Simulation summary

Ca2ScPuN4 (P2/m) by r2SCAN shifted to the HSE06 gap => calculated excess of the optical onset over the energy gap 0.21 eV, direct absorption onset at α = 10 μm⁻¹ 2.30 eV, optical absorption coefficient for vertical transitions at a wavelength of 589 nm 3.0 per μm, η_max of an ideal 0.5 μm thick solar cell (direct transitions only) 21.8 %
TlMgSbCl6 (P312) by r2SCAN+rVV10 shifted to the HSE06 gap => direct absorption onset at α = 1 μm⁻¹ 3.95 eV, calculated excess of the optical onset over the energy gap 0.10 eV, direct absorption onset at α = 10 μm⁻¹ 4.10 eV, optical absorption coefficient for vertical transitions at a wavelength of 589 nm 0.00 per μm, η_max of an ideal 0.5 μm thick solar cell (direct transitions only) 0.0 %
MnPS (Pmn21) by DFT (r2SCAN) (remark: With all its spins parallel, the crystal lies 3.5 meV per spin above this order in r2SCAN, which is far less than in the model. So its spins don't follow the model, and none of these values can be relied on) => mean atomic spin moment of manganese including its induced spin density 3.75 Bohr magnetons
LuZrSb (I4/mmm) by DFT (r2SCAN) => absorption cross section per unit volume of a small sphere in water from 400 to 700 nm 15 μm²/μm³, absorption cross section per unit volume of a small sphere in water from 700 to 1350 nm 8.2 μm²/μm³
potassium chromium chloride (K4CrCl6) (P4/mnc) by r2SCAN+U+rVV10 => calculated minimum direct band gap 1.56 eV
samarium nickel phosphide (SmNiP) (P63/mmc) by DFT (r2SCAN) => bulk modulus B0 128 GPa
barium vanadium oxide (Ba8V7O22) (C2/m) by r2SCAN+U => bulk modulus B0 96 GPa
lanthanum platinum telluride (La2Pt2Te) (P4/mbm) by r2SCAN+rVV10 => absorption cross section per unit volume of a small sphere in water from 400 to 700 nm 13 μm²/μm³, absorption cross section per unit volume of a small sphere in water from 700 to 1350 nm 5.0 μm²/μm³
K3PuSi2O7 (Cmcm) by r2SCAN shifted to the HSE06 gap => long-wavelength limit of the optical refractive index n∞ 1.63, optical dielectric constant 2.66, optical constant n at 589 nm 1.65, long-wavelength refractive-index anisotropy 0.002, birefringence value (Δn) at λ = 589 nm 0.003, νd 40
Fe2GaAl (I4/mmm) by DFT (r2SCAN) => magnetic moment per atom 0.00 μ_B/atom
CaNi2Al3 (P6/mmm) by DFT (r2SCAN) => hyperbolic bandwidth 0.00 eV, average imaginary part of the interband relative permittivity (800–2500 nm) 28
strontium tin selenide (Sr2SnSe4) (Ama2) by r2SCAN+rVV10 shifted to the HSE06 gap => long-wavelength limit of the optical refractive index n∞ 2.42, optical dielectric constant 5.86, optical constant n at 589 nm 2.62, long-wavelength refractive-index anisotropy 0.082, birefringence value (Δn) at λ = 589 nm 0.100, νd 8.2
manganese platinum nitride (Mn7PtN2) (P4/mmm) by DFT (r2SCAN) => EFG tensor eigenvalue Vzz for N -1.02 ×10²¹ V/m², nitrogen electric field gradient (EFG) asymmetry parameter 0.00, N quadrupolar coupling magnitude 0.504 MHz, highest pure quadrupole resonance frequency of nitrogen 0.378 MHz
gallium hafnium telluride (GaHfTe) (P4/nmm) by DFT (r2SCAN) => mean net atomic charge of Ga from Bader analysis -0.55 e, mean net atomic charge of Hf from Bader analysis 1.51 e, mean net atomic charge of Te from Bader analysis -0.97 e
AgCu2VSe4 (P-42m) by DFT (r2SCAN) => in-plane electron effective mass m*ab 2.2 m_0, electron m* (∥ c) 7.9 m_0
francium rubidium bromide (Fr4RbBr5) (Immm) by r2SCAN+rVV10 => dNN(Rb–Br) 3.46 angstrom, dNN(Fr–Br) 3.63 angstrom